At the harmonic transition-state theory on rev-vdW-DF2 level, the reaction Ti(NH)I4* + H* → Ti(NH)I3* + HI* on N/Ti-terminated TiN(100) (remark: this method missed its lab check on barriers; the barrier may be too low, as DFT didn't follow the whole path) shows a log10 of the forward rate constant in s⁻¹ (200 °C, per site at unit coverages) of 0.7, a log10 of the forward rate constant in s⁻¹ (300 °C, per site at unit coverages) of 2.9, a log10 of the forward rate constant in s⁻¹ (400 °C, per site at unit coverages) of 4.4 and a log10 of the backward rate constant in s⁻¹ (300 °C, per site at unit coverages) of 3.5.

According to r²SCAN+rVV10, the etch step *Sr + *OH + HF(g) → *Sr-F + H2O(g) (HF turning OH into H2O, with its F going to Sr; once the site has reacted with 1 HF) on pristine tetragonal SrTiO3(001) with SrO termination (1.21 nm² slab cell) (remark: the saddle covers only a later part of the step) has a Sr-F distance at the transition state (a bond that the reaction forms) of 2.87 Å, a O-H distance at the transition state (a bond that the reaction forms) of 1.00 Å, a F-H distance at the transition state (a bond that the reaction breaks) of 1.59 Å, a O-Ti distance at the transition state (a bond that the reaction breaks) of 4.53 Å, a O-Sr distance at the transition state (a bond that the reaction breaks, shorter of two) of 2.67 Å and a O-Sr distance at the transition state (a bond that the reaction breaks, longer of two) of 4.37 Å.

According to RPBE + a wind-force scattering model, the jump of one host Si atom into a neighboring Si vacancy in CaSi (space group Cmcm) (3.9 Å jump with fractional vector 0, 0, -1) (remark: the same calculation in r2SCAN missed its lab check) has an electron-wind coefficient K, the wind's effective charge times the resistivity (negative if pushed along the electron flow) (current along the jump) of -364 μΩ cm.

According to transition-state theory on rev-vdW-DF2//r²SCAN+rVV10, MoO2Cl2 adsorbed on a full inhibitor layer of pyridine (bound by pyridine → C5H4N* + H*; 3.8 per nm²), less one molecule per cell, on bare C54-TiSi2(001) (1.57 nm² cell, gas at 10 Pa) (remark: not checked against measurements; the slab has a lower form; with estimated vibrations) has a log10 of the equilibrium fractional coverage by the intact molecule, ignoring reactions (400 °C) of -3.4.

According to harmonic transition-state theory on rev-vdW-DF2, Cp(ads) → cyclo[CCHCHCHCH](ads) + H(ads) on RhAl(110) (Al/Rh termination) (remark: this method missed its lab check on barriers) has a log10 of the forward rate constant in s⁻¹ (200 °C) of 4.0, a log10 of the forward rate constant in s⁻¹ (300 °C) of 5.6, a log10 of the forward rate constant in s⁻¹ (400 °C) of 6.7 and a log10 of the backward rate constant in s⁻¹ (300 °C, per site at unit coverages) of 8.6.

At the rev-vdW-DF2 level, an ordered monolayer of the sulfonic acid C6H6O3S (R-SO3H → RSO3* + H*, R = phenyl, H* on a surface anion) on alpha-phase Al2O3 with a clean exposed (0001) plane (3.41 × 10¹⁴ molecules/cm², 2 per cell) shows a mean number of bonds to the surface of 1.5 per molecule and a mean bond length from the molecule's O to the surface's Al of 1.84 Å.

According to dielectric-dependent r²SCAN hybrid on r²SCAN geometries, the silicon vacancy at the Frank partial dislocation bounding an extrinsic stacking fault in silicon (Si) (space group Fd-3m, no. 227) (Burgers vector 1/3⟨111⟩, line along ⟨110⟩, fault plane (111), core structure: 5/7 ring, with every atom fourfold, one defect per 15.4 Å of line) (remark: the same calculation in r2SCAN missed its lab check) has a binding energy to the dislocation (positive if they attract, charge 0) of 2.76 eV.

At the r2SCAN level, interstitial O in amorphous In-Ga-Zn oxide (In:Ga:Zn = 3:1:2) (at a site where it rests at charge 0 as a peroxide ion, with O bonded to In at 2.12 Å, In at 2.20 Å, and O bonded to Zn at 2.03 Å, In at 2.19 Å, In at 2.27 Å) (remark: a learned potential made the glass; not checked against measurements, and a related check on crystals missed; a single hole may be bound too weakly; one site in one model) shows an effective correlation energy U of 0.37 eV.

At the HSE06 level, interstitial hydrogen close to the interface of a HfO2/SiO2 bilayer on (001)-oriented Si0.75Ge0.25 biaxially strained to the Si lattice constant (6.6 Å into the Si0.75Ge0.25 from interface 4, the lower (001) face of Si0.75Ge0.25 against SiO2, bonded to 2 Si at charge +1, bonded to 1 Si at charge -1, Fermi level at the VBM of Si0.75Ge0.25, against H2 molecules) (remark: one site in one model; not checked against measurements) shows a formation energy (charge +1) of 1.07 eV, a formation energy (charge 0) of 1.71 eV and a formation energy (charge -1) of 2.07 eV.

According to RPBE on r²SCAN geometries, an additional ruthenium atom in the amorphous W50Si20N30 matrix (initial guess: largest voids, structure relaxed, mean across sites) (remark: not checked against measurements; a learned potential made the glass) has a solution energy (against bulk Ru) of 0.32 eV.

According to RPBE, the F-doped Σ5 (210)[001] symmetric tilt grain boundary in bcc Mo (GB solute coverage = 1.13 atoms nm⁻²) (remark: the same calculation in r2SCAN missed its lab check) has a segregation energy from its most stable site in bulk Mo (negative if bound) (most stable site) of -2.45 eV.

At the r2SCAN level, tungsten at the coincidence-lattice interface of iridium (111) with the titanium-terminated (111) face of TiN (1 solute per 1.02 nm², 16:13 surface unit cell match, twist angle 13.9°, TiN strain 0.8% and 0.8%) (remark: not checked against measurements; an idealized interface, with no sites tried inside the TiN) shows a segregation energy from a substitutional site in bulk Ir (negative if bound) (most stable site) of 0.24 eV.

At the PBEsol level, Sc–Si vacancy pair in scandium monosilicide (ScSi) (space group Cmcm, no. 63) (remark: the same calculation in r2SCAN missed its lab check on diffusion in compounds) shows a migration barrier (along c) of 1.29 eV and an activation energy of diffusion, formation plus migration (along c, stoichiometric crystal at 300 °C) of 5.01 eV.

According to RPBE//rev-vdW-DF2, the OH adsorbate on the Si/Ti-terminated Ti5Si3(0001) facet (remark: the same calculation in rev-vdW-DF2 missed its lab check; its magnetic state may differ from rev-vdW-DF2's; the program warned about an electronic state) has a formation energy (against H2O(g) and H2(g)) of -1.77 eV.

At the r²SCAN+rVV10 level, W_3 on bare Ge(100)-p(2×2) with tilted (buckled) dimers (putative ground state, reactive adsorption included) (remark: this method missed its lab check; may include a change of the surface itself; an atom lies within the surface; it reacts with the surface, and a lower structure may well be missing) shows a binding energy per atom against isolated adatoms (positive if bound) of 1.07 eV, an energy per atom relative to the bulk metal of 1.80 eV and a binding energy per atom against free atoms (positive if bound) of 6.55 eV.

At the scalar-relativistic r²SCAN level, a single gas-phase pair of neutral Br and Sr atoms (lowest-energy electronic solution found, head-on encounter, energy as ECM) (remark: not checked against measurements) shows a distance of closest approach (at 1000 eV) of 0.624 Å and a distance of closest approach (at 3000 eV) of 0.442 Å.